zinc-blende GeSi (F-43m), Rh on Ge's site, ordered model, neutral, 1 unpaired electron, 1e20 defects/cm³
functional: HSE06 (partly with r2SCAN force constants) + T-matrix and Boltzmann transport
remark: the same calculation in r2SCAN missed its lab check; leaves out scattering by the defect's spin or reorientation; rough, as its electronic state depends on the k-points; the real, disordered material conducts heat much less well
lattice thermal conductivity κL at 300 K for a boundary mean free path of 20 nm: 7.75 W/(m K)
lattice thermal conductivity κL at 300 K for a boundary mean free path of 100 nm: 15.1 W/(m K)
lattice thermal conductivity κL at 300 K for a boundary mean free path of 1000 nm: 22.1 W/(m K)

C (Fd-3m), W on C's site, charge -1, 1 unpaired electron, no free-carrier scattering
functional: r2SCAN + T-matrix and Boltzmann transport
remark: this method missed its lab check on dopants that give free carriers; leaves out scattering by the defect's spin or reorientation; rough, as its electronic state depends on the k-points; the force constants are rough
300 K lattice thermal conductivity at a defect density of 1E17 cm-3: 2310 W/(m K)
kL (300 K, defect conc. 1e18 cm⁻³): 2110 W/(m K)
phonon thermal conductivity at 300 K and a defect density of 1 × 10¹⁹ cm⁻³: 1300 W/(m K)
κph (T = 300 K, N_def = 1 × 10²⁰ cm⁻³): 372 W/(m K)

wurtzite GaN (P63mc), Li on Ga's site, neutral, 2 unpaired electrons, 1e20 defects/cm³, averaged over directions
functional: r2SCAN + T-matrix and Boltzmann transport
remark: this method missed its lab check; leaves out scattering by the defect's spin or reorientation; the change in the bonds probably reaches beyond the atoms calculated; sensitive to a small gap between the defect's levels
lattice thermal conductivity κL at 300 K for a boundary mean free path of 20 nm: 15.0 W/(m K)
lattice thermal conductivity κL at 300 K for a boundary mean free path of 100 nm: 29.2 W/(m K)
lattice thermal conductivity κL at 300 K for a boundary mean free path of 1000 nm: 50.8 W/(m K)

4H-SiC, Zn atom occupying a Si lattice site, 4H structure, h site of the Si sublattice, defect charge -1, 1 unpaired e⁻, 1 × 10^20 defects per cm³, scattering by free carriers omitted, mean over directions
functional: HSE06 (partly with r2SCAN force constants) + T-matrix and Boltzmann transport
remark: the same calculation in r2SCAN missed its lab check on dopants that give free carriers; the defect's scattering is probably a little low; leaves out scattering by the defect's spin or reorientation; rough, as its electronic state depends on the k-points
lattice thermal conductivity κL at 300 K for a boundary mean free path of 20 nm: 24.7 W/(m K)
lattice thermal conductivity κL at 300 K for a boundary mean free path of 100 nm: 50.4 W/(m K)
lattice thermal conductivity κL at 300 K for a boundary mean free path of 1000 nm: 86.1 W/(m K)

wurtzite InN (P6₃mc, #186), Ti atom occupying an In lattice site, N_defect = 1e20 cm^-3, charge state +1, free-carrier scattering omitted
functional: r2SCAN + T-matrix and Boltzmann transport
remark: this method missed its lab check on dopants that give free carriers; the defect's scattering is probably a little low
in-plane (⊥ c) lattice thermal conductivity at 300 K: 66.2 W/(m K)
c-axis lattice thermal conductivity κL at 300 K: 70.9 W/(m K)

α-Ga₂O₃ (R-3c, #167), Zn atom occupying a Ga lattice site, 1 × 10^20 defects per cm^3, each with charge +1 and 2 unpaired electrons, no phonon scattering by free carriers
functional: r2SCAN + T-matrix and Boltzmann transport
remark: this method missed its lab check on dopants that give free carriers; the defect's scattering is probably a little low; leaves out scattering by the defect's spin or reorientation; the change in the bonds probably reaches beyond the atoms calculated; sensitive to a small gap between the defect's levels
in-plane (⊥ c) lattice thermal conductivity at 300 K: 15.0 W/(m K)
c-axis lattice thermal conductivity κL at 300 K: 15.7 W/(m K)

Ga1 In1 O4 Zn1 (R3m, #160), As atom occupying an O lattice site, ordered model, O site with 1 Ga and 3 Zn neighbors, q = -1, defect density 1e20 cm⁻³, without phonon-carrier scattering, isotropic average
functional: PBEsol (partly with r2SCAN force constants) + T-matrix and Boltzmann transport
remark: the same calculation in r2SCAN missed its lab check on dopants that give free carriers; the defect's scattering is probably a little low; the change in the bonds probably reaches beyond the atoms calculated; the real, disordered material conducts heat much less well
LTC at 300 K with the defect modelled solely by changes in interatomic force constants: 17.4 W/(m K)

zinc-blende GaAs (F-43m, #216), Zn at an interstitial site, 1 × 10²⁰ cm⁻³ defects in the +1 charge state, 1 unpaired electron each, excluding scattering by free carriers
functional: r2SCAN + T-matrix and Boltzmann transport
remark: this method missed its lab check on dopants that give free carriers; the defect's scattering is probably a little low; leaves out scattering by the defect's spin or reorientation
lattice thermal conductivity κL at 300 K for a boundary mean free path of 20 nm: 5.54 W/(m K)
lattice thermal conductivity κL at 300 K for a boundary mean free path of 100 nm: 10.5 W/(m K)
lattice thermal conductivity κL at 300 K for a boundary mean free path of 1000 nm: 17.6 W/(m K)

wurtzite ZnO (P6₃mc, #186), Pb atom occupying a Zn lattice site, isotropic average, with 1e20 neutral defects per cm³
functional: PBEsol (partly with r2SCAN force constants) + T-matrix and Boltzmann transport
remark: the same calculation in r2SCAN missed its lab check
lattice thermal conductivity κL at 300 K for a boundary mean free path of 20 nm: 8.57 W/(m K)
lattice thermal conductivity κL at 300 K for a boundary mean free path of 100 nm: 14.4 W/(m K)
lattice thermal conductivity κL at 300 K for a boundary mean free path of 1000 nm: 19.5 W/(m K)

alpha-Al₂O₃ (R-3c, #167), C at an interstitial site, -2 charge state, 1 × 10²⁰ defects per cm³, excluding scattering by free carriers, isotropic average
functional: PBEsol (partly with r2SCAN force constants) + T-matrix and Boltzmann transport
remark: the same calculation in r2SCAN missed its lab check on dopants that give free carriers; the defect's scattering is probably a little low
LTC at 300 K with the defect modelled as massless and altering only the interatomic force constants: 25.9 W/(m K)

beta-Si₃N₄, Fe at an interstitial site, defect conc. 1E20/cm³, zero charge, 2 unpaired e⁻
functional: HSE06 (partly with r2SCAN force constants) + T-matrix and Boltzmann transport
remark: the same calculation in r2SCAN missed its lab check; leaves out scattering by the defect's spin or reorientation; may not be converged in the phonon mesh; this method makes the pure crystal's conductivity far too high
in-plane (⊥ c) lattice thermal conductivity at 300 K: 86.2 W/(m K)
c-axis lattice thermal conductivity κL at 300 K: 191 W/(m K)